Simulation summary

BaAs in P-62m
functional: r²SCAN+rVV10
bulk modulus B$_{0}$: 38 GPa

Fe$_{2}$VGe in Fm-3m
functional: r2SCAN
bulk modulus B$_{0}$: 182 GPa

Sc$_{2}$Sn$_{3}$TeO$_{12}$ in Cmm2, temperature: 300
functional: r2SCAN
c-axis κ$_{lat}$ at 300 K from first-principles Boltzmann transport (r²SCAN): 21.42 W/mK
r2SCAN isotope effect P = (κ$_{pure}$ − κ$_{nat}$)/κ$_{nat}$ on the lattice thermal conductivity at 300 K: 2.2 %

Nb$_{2}$RhC(10-17) slab in R-3m
functional: PBEsol
E$_{surf}$: 2.25 J m-2

Al$_{2}$Te$_{5}$ in I4/m, temperature: 300, bands: hse06, carriers: electrons, doping: 19
functional: phonons at Γ and the response to a field (r²SCAN+rVV10)
low-frequency dielectric constant used as input to AMSET: 19.5
effective polar-optical-phonon (POP) energy: 22 meV

Sb2OSeS in P-1
functional: HSE06+D3
total magnetic moment per atom: 0.00 μ_B/atom

LiLuMo$_{3}$O$_{8}$(10-11) slab in P6$_{3}$mc
functional: r²SCAN+U
remark: may be polar
E$_{surf}$: 1.78 J m-2

MgAlNOF6 in Ima2
functional: r²SCAN+rVV10
formation energy: -2.87 eV per atom